Simulation summary

With rev-vdW-DF2, we obtain for the reaction Ni(Me-amd)* → Ni* + Me-amd* on Al/Ni-terminated NiAl(110) precovered with 12.8 Al per nm² (0.94 nm² cell, Me-amd: N,N'-dimethylacetamidinate) (remark: this method missed its lab check on clean surfaces' barriers; the surface itself rearranges) an E_TS − E_IS, with the adsorbed reactant as initial state of 0.27 eV, a reverse activation energy relative to the separately adsorbed products of 0.64 eV and a transition-state energy relative to that on the clean surface, both referenced to the gas phase of -1.93 eV.